Calculations on rhombohedral W3BC4 in R3m with PBE yield a V/N of 9.8 Å^3/atom.
Calculations on Li4PdZnGe2 in P-4m2 with r2SCAN yield a V/N of 13.9 Å^3/atom.